Simulation summary

| formula | symmetry | system | functional | result |
|---|---|---|---|---|
| Ga₂Al₄N₃P₃ | P3m1 | - | GGA-PBEsol | lowest optical-branch frequency at the BZ center (negative for an imaginary mode) 56.23 cm-1 |
| CaAu₂GeS₂Se₂ | C2 | biaxially strained by +1.2% in the (100) plane | rev-vdW-DF2 | average volume per atom 25 Å³ per atom |